{"compound": "Mg6AuGa2", "space_group": "Immm", "method": "r²SCAN", "CIE L*": 76, "CIE 1976 a* coordinate": 17, "b* coordinate in CIELAB colour space": -9, "C* (CIELAB color)": 19}
{"compound": "Ca2PuN2", "space_group": "R-3m", "method": "r2SCAN+rVV10", "density of states at the Fermi energy including spin-orbit interaction [per eV per atom]": 0.39}
{"compound": "Cd2ScSbO6", "space_group": "R3", "method": "HSE06", "calculated energy band gap [eV]": 3.64}
{"compound": "HgIn", "space_group": "R-3m", "method": "r²SCAN", "absorption cross section per particle volume (C_abs/V) for a small sphere immersed in water, 400 to 700 nm [μm²/μm³]": 11, "absorption cross section per particle volume (C_abs/V) for a small sphere immersed in water, 700 to 1350 nm [μm²/μm³]": 1.7}
{"compound": "TiTaCrRu", "space_group": "P4mm", "method": "r²SCAN", "imaginary part of the interband dielectric function at 0.5 eV": 35, "imaginary part of the interband dielectric function at 0.75 eV": 25, "imaginary part of the interband dielectric function at 1 eV": 22, "imaginary part of the interband dielectric function at 1.25 eV": 21, "imaginary part of the interband dielectric function at 1.5 eV": 20, "imaginary part of the interband dielectric function at 2 eV": 24}
{"compound": "Ca3Ni2Zn4", "space_group": "C2/m", "method": "r²SCAN", "imaginary part of the interband dielectric function at 0.5 eV": 79, "imaginary part of the interband dielectric function at 0.75 eV": 45, "imaginary part of the interband dielectric function at 1 eV": 30, "imaginary part of the interband dielectric function at 1.25 eV": 26, "imaginary part of the interband dielectric function at 1.5 eV": 19, "imaginary part of the interband dielectric function at 2 eV": 14}
{"compound": "Li2BeI4", "space_group": "I-42m", "method": "r2SCAN+rVV10", "Vzz(Li) [×10²¹ V/m²]": 0.00, "Vzz(Be) [×10²¹ V/m²]": 0.023, "EFG asymmetry (Be)": 0.00, "absolute value of eQV_zz/h at the beryllium nucleus [MHz]": 0.030, "highest-frequency Be NQR line [MHz]": 0.015, "Vzz(I) [×10²¹ V/m²]": 28.4}
{"compound": "AlHf4N3", "space_group": "P6_3/mmc", "method": "r²SCAN", "Vzz(Al) [×10²¹ V/m²]": -4.44, "EFG asymmetry (Al)": 0.00, "absolute value of eQV_zz/h at the aluminum nucleus [MHz]": 15.7, "highest-frequency Al NQR line [MHz]": 4.72}
{"compound": "Y2ZrAg", "space_group": "P4/mmm", "method": "r²SCAN", "logarithmic volume derivative of the magnetic moment": 5.29, "bulk modulus −V(∂P/∂V) [GPa]": 63.8}
{"compound": "Y3ZnN", "space_group": "Pnma", "method": "r²SCAN", "density of states at the Fermi level [per eV per atom]": 0.10}
{"compound": "C12H14Cl2N2O8", "space_group": "P-1", "method": "r2SCAN+rVV10", "number of electrons in occupied 2p states per C atom": 2.9, "VBM-referenced center of mass of the occupied C 2p partial DOS [eV]": -4.52, "number of electrons in occupied 1s states per H atom": 0.7, "VBM-referenced center of mass of the occupied H 1s partial DOS [eV]": -5.30, "number of electrons in occupied 2p states per O atom": 4.7, "VBM-referenced center of mass of the occupied O 2p partial DOS [eV]": -2.43}
{"compound": "Y3InP", "space_group": "Pnma", "method": "r2SCAN+rVV10", "E_f [eV per atom]": -1.04}
{"compound": "Au2Zn5", "space_group": "C2/c", "method": "r²SCAN", "remark": "metallic, and in good metals electrons carry most of the heat", "bulk modulus divided by modulus of rigidity": 6.04, "longitudinal sound velocity [km s⁻¹]": 3.46, "S-wave velocity VS [km s⁻¹]": 1.27, "average elastic wave velocity vm [km s⁻¹]": 1.45, "Debye temperature θD [K]": 170, "minimum lattice contribution to the thermal conductivity [W m⁻¹ K⁻¹]": 0.52}
{"compound": "C12H8Br2S", "space_group": "Pc", "method": "r2SCAN+rVV10", "average Bader volume per C atom [Å3]": 10.9, "average Bader volume per H atom [Å3]": 6.5, "average Bader volume per S atom [Å3]": 23.9, "average Bader volume per Br atom [Å3]": 34.8}
{"compound": "Sr3ZrV2O9", "space_group": "C2", "method": "HSE06", "calculated direct band gap [eV]": 2.29}
{"compound": "EuBi2O4Br", "space_group": "P4/mmm", "method": "r²SCAN", "Eu-site μ_spin magnitude (incl. SOC) [μ_B]": 5.97}